Simulation summary

cubic AlPd (#198), Co incorporated on the Al sublattice, 1 of 16 replaced
functional: PET-OMat-S (machine-learned potential)
substitution energy: 2.34 eV

SnGe11 (R3), N substituting for Ge (site 2 of 7), 1 in 44
functional: HSE06
substitution energy: 3.02 eV

trigonal Al3Cu2 (#164), Ga incorporated on the Cu sublattice, 1 of 12 replaced
functional: r²SCAN+SOC
substitution energy: 1.73 eV

orthorhombic Ga3In2Sb5 (#22), Ge incorporated on the Sb sublattice (next to 4 In and 2 Sb), 1 of 15 replaced
functional: r2SCAN
substitution energy: 0.36 eV

Hf3Zr2Ge3 (P63/mcm), In substituting for Ge, 1 in 12
functional: PBEsol
substitution energy: 1.74 eV

trigonal NbHfTe4 (#164), Ta incorporated on the Nb sublattice, 1 of 4 replaced
functional: rMS-RPBEl
remark: doubtful: it includes the strain energy of another functional's geometry
substitution energy: 0.35 eV

In4AlP4As (Imm2), Cd substituting for In (site 3 of 4), 1 in 12
functional: r2SCAN
substitution energy: 1.23 eV

trigonal Ge4Si5C3 (#156), Bi incorporated on the Ge sublattice (site 1 of 4), 1 of 12 replaced
functional: PBEsol
substitution energy: 0.99 eV